First-principles data

r2SCAN+rVV10 gives TaNbSe3 (space group P21/m) a shear modulus of 50 GPa and a Young's modulus of 125 GPa.

DFT (PBEsol) gives B4Cr3Si (space group Pmmm) a shear modulus of 169 GPa and a Young's modulus of 426 GPa.

r2SCAN+rVV10 gives the (111) surface of Cu2CdSiSeS3 (space group Cm) a surface energy of 0.65 J/m2.

HSE06, with r2SCAN's spin-orbit correction gives InGaSeS (space group P-3m1) a calculated band gap in the photodiode of 1.70 eV.

r2SCAN+rVV10 predicts that inverse spinel O4SnZn2(101) (space group Imma) has a surface energy of 1.39 J/m2.

r2SCAN meta-GGA gives Cu4GeO4 (space group P42/n) a shear modulus of 22 GPa and a Young's modulus of 60 GPa.

r2SCAN meta-GGA predicts that OSbSc2 (space group Pmmn) has a shear modulus of 33 GPa and a Young's modulus of 90 GPa.

r2SCANh, of the electrons alone, at long wavelengths gives Ga2O6Sr3 (space group R-3) a birefringence of 0.015 and a refractive index of 1.759.

derived from AMSET without the carriers' screening of phonons (r2SCAN's bands fitted to HSE06's, with spin-orbit coupling), and from the phonons' Boltzmann equation (r2SCAN+rVV10) gives Al4GeSb2Te (space group I-42m) a peak figure of merit with holes at 300 K for the calculated lattice of 0.0162.

phonons alone in r2SCAN, at 300 K predicts that Ga2N3Ti5 (space group R-3m) has a mean free path of electrons at 300 K in r2SCAN, with any correction for spin-orbit coupling of 3.6 nm and a phonon-limited resistivity at 300 K in r2SCAN, with any correction for spin-orbit coupling of 57.27 μΩ cm.

perturbation theory (r2SCAN) gives chalcopyrite ZnSiAs2 (space group I-42d) an electronic permittivity, as AMSET was given it of 10.9.

Boltzmann equation in r2SCAN predicts that Br7Mn2Rb3 (space group I4/mmm) has a mean width of the phonons, as a share of their frequency, at 300 K by the Boltzmann equation in r2SCAN of 27.64 %.

As measured, SiV2 (phase not stated) has a density of 5.48 g/cm³ (288 to 298 K). r2SCAN meta-GGA predicts that SiV2 (space group Pnma) has a density of 5.41 g/cm³, an energy above competing phases of 40 meV/atom, a cohesive energy of 5.21 eV/atom and a states at Fermi level of 0.25 per eV per atom.

r2SCAN meta-GGA predicts that ilmenite-type AgBiO3 has a mean absorption of a small sphere in water from 400 to 700 nm of 16.9 μm² per μm³.

r2SCAN meta-GGA gives La3PtSi2 (space group Pnma) a density of 6.88 g/cm³, an energy above competing phases of 21 meV/atom, a cohesive energy of 5.42 eV/atom and a states at Fermi level of 0.46 per eV per atom.

r2SCAN meta-GGA predicts that GeTeZr2 (space group P63/mmc) has a ratio of the second-greatest to the greatest of the three principal plasma energies of 1, a share of sunlight that a flat surface absorbs of 50 %, a transmittance of daylight through a film 10 nm thick of 29 %, a plasmonic quality −ε1/ε2 at 633 nm of 0.00, a reflectance at 633 nm of 42 % and a contrast of the reflectance between polarisations at 633 nm of 11 points.

Boltzmann equation in the hybrid HSE06, with Mo's mass set to 127.6 predicts that double perovskite Ba2MnMoO6 (space group Fm-3m) (temperature: 300, mass of: Mo, mass: 127.6) has a mean width of the phonons, as a share of their frequency, at 300 K by the Boltzmann equation in HSE06, with one element's mass changed of 3.10 %, a share of the heat-carrying phonons' scattering that is by four-phonon collisions at 300 K by the Boltzmann equation in HSE06, with one element's mass changed of 14.5 % and a free path beyond which half of the heat is carried at 300 K by the Boltzmann equation in HSE06, with one element's mass changed of 7.7 nm.

Boltzmann equation in the hybrid HSE06, with Ca's mass set to 139 gives CaCrO6Te (space group Cc) (temperature: 300, mass of: Ca, mass: 139.0) (remark: without scattering by spins) a lattice thermal conductivity along b at 300 K by the Boltzmann equation in HSE06, with one element's mass changed of 4.92 W/(m K) and a lattice thermal conductivity along c at 300 K by the Boltzmann equation in HSE06, with one element's mass changed of 2.92 W/(m K).

r2SCAN meta-GGA predicts that CaMnGe (space group P4/nmm) has a bulk modulus of 57 GPa.

rev-vdW-DF2 predicts that SbSe2 (space group C2/m) has a density of 5.70 g/cm³ and an energy above competing phases of 2 meV/atom.

r2SCAN meta-GGA gives Ba5AlI4 (space group I4/m) a density of 4.53 g/cm³, an energy above competing phases of 4 meV/atom, a cohesive energy of 3.21 eV/atom and a states at Fermi level of 0.34 per eV per atom.

HSE06 hybrid DFT predicts that Ba3MoN4 (space group Pbca) has a magnetic moment of 0.00 μB/atom.

r2SCAN meta-GGA gives AgInMg2Te4 (space group I-42m) a lattice thermal conductivity in its best direction at 300 K by the Boltzmann equation in r2SCAN of 2.89 W/(m K).

r2SCAN meta-GGA predicts that CN3Sc8 (space group R-3m) has a density of 3.50 g/cm³, an energy above competing phases of 25 meV/atom, a cohesive energy of 5.74 eV/atom and a states at Fermi level of 0.59 per eV per atom.